crystal  space group  case  method  remark  result
post-reaction complex for the gas-phase ligand metathesis Rh(CH3)F5 + Al(CH3)3 → Rh(CH3)2F4 + Al(CH3)2F  -  quartet  ωB97X-D3(BJ)  -  Rh-F distance (bond that the reaction breaks) 3.84 Å; Rh-F Mayer bond order (bond that the reaction breaks) 0.00; Al-C distance (bond that the reaction breaks) 3.64 Å; Al-C Mayer bond order (bond that the reaction breaks) 0.00; Rh-C distance (bond that the reaction forms) 2.02 Å; Rh-C Mayer bond order (bond that the reaction forms) 0.97
amorphous In-Ga-Zn oxide (In:Ga:Zn = 1:1:2)  -  Zn atom (bonded to 4 O at 1.89 to 2.14 Å), defect-free, quenched sample 8  HSE06 on r2SCAN geometries  such values missed their lab check; a learned potential made the glass  quadrupole coupling C_Q of ⁶⁷Zn 27.5 MHz
antipolar orthorhombic (Pbca) Hf0.5Zr0.5O2 with Zn on 3.12% of the cation sites and compensating vacancies on 1.56% of the O sites  -  clamped to the polar phase's (111) plane at 0% biaxial strain, in its own lowest orientation, one quasi-random Zr16Hf15ZnO63 cell  r2SCAN+rVV10  -  volume per cation site 33.45 Å³; mean in-plane stress (positive if tensile) 1.7 GPa
a-InZnO (In:Zn = 1:1)  -  Zn atom (bonded to 5 O; 3.34 Å from the defect) at interstitial H (charge -1; as a hydroxyl; nearest metals Zn at 2.3 Å, Zn at 2.5 Å, In at 2.8 Å, Zn at 3.3 Å and In at 3.3 Å)  r²SCAN  not checked against measurements; a learned potential made the glass; it may ionize in a larger cell; metals trap two of the electrons, and in HSE06 such forms are almost never as stable as charge +1; without the cell's charged background, about 0.2 eV higher per unit of positive charge; with the core hole its sign may differ  initial-state Zn 1s binding-energy shift (relative to its element's mean in the defect-free film) -0.25 eV; initial-state Zn 1s binding-energy shift (relative to the same atom without the defect) 0.01 eV
outward migration of nitrogen at the Ir(211) stepped surface  -  the most weakly bound atom of an adsorbed layer of 9.6 N atoms/nm² (7 per cell), with the others left on the surface, from its most stable site 2.15 to 4.3 Å deep to that up to 2.15 Å deep  BEEF-vdW + harmonic transition-state theory on rescaled rev-vdW-DF2 geometries and vibrations  not checked against measurements  log10 of the rate constant in s⁻¹ (200 °C) -0.8; log10 of the rate constant in s⁻¹ (300 °C) 1.7; log10 of the rate constant in s⁻¹ (400 °C) 3.4
Cu  Fm-3m  solute Au on the (111) surface, unreconstructed, with the A step (close-packed, with a square microfacet), on the vicinal (557) surface with terraces 12.4 Å wide, one Au per 7.6 Å of step, relative to Au in place of a top-layer Cu atom in the terrace's middle  PBEsol  not checked against measurements  site energy (in place of a step-edge Cu atom) -0.02 eV; site energy (in place of a top-layer Cu atom at the step's foot) 0.06 eV; site energy (attached to the step as an adatom, with the extra Cu atom at the bulk's energy) 0.26 eV; site energy (as an adatom on the terrace, with the extra Cu atom at the bulk's energy) 0.94 eV
gaseous GeCl3(NH2)  -  name: aminotrichlorogermane  binary-encounter-Bethe (BEB) theory on G0W0 levels//ωB97X-D3(BJ)  this method missed its lab check  peak total electron-impact ionization cross section 15.6 Å²
bare tetragonal SrTiO3(001), SrO-ended  -  ordered monolayer of the alcohol C4H10O (R-OH → RO* + H*, R = butyl, H* on a surface anion)  optB88-vdW on rev-vdW-DF2 geometries  this kind of calculation missed its lab check  packing density with the lowest energy per molecule (out of 3.3 and 4.95) 3.30 molecules/nm²
V_Si near the interface of SiO2 on polar 4H-SiC surfaces (interface model 3)  -  5.8 Å into the 4H-SiC from interface 1, the Si face, (0001), of 4H-SiC against SiO2, at a site bonded to 4 C  HSE06  one site in one model; the defect moves or rebonds away from this site; includes a wider rearrangement of the stack; this method missed its lab check  transition level above valence band of amorphous SiO2 (+1/0) 4.50 eV; transition level below conduction band of amorphous SiO2 (+1/0) 2.97 eV
ordered Mg0.5Zn0.5Se  P-4m2  As on the Se site, an ordered alloy  r2SCAN+rVV10  this charge state isn't settled  distance from the As atom to its nearest neighbour, Zn (charge +1) 2.45 Å; displacement of the As atom from the lattice site (charge +1) 0.61 Å
hexagonal gallium nitride  -  complex of P on the N site and Fe on the Ga site, charge +1, spin 2, about C3v symmetry, nucleus: Ga with 4 N at 1.96 Å, 5.58 Å from the atom with the most spin  r2SCAN on HSE06 geometries  may be spin-contaminated  quadrupole coupling eQVzz/h of ⁶⁹Ga 0.17 MHz; net spin on the atom (in its Voronoi cell) 0.000 electrons
SnCl4 + HBr → SnBrCl3 + HCl protolysis transition state in the gas phase  -  singlet path  ωB97X-D3(BJ)  -  H-Cl distance (forming bond) 1.51 Å; H-Cl Mayer bond order (forming bond) 0.51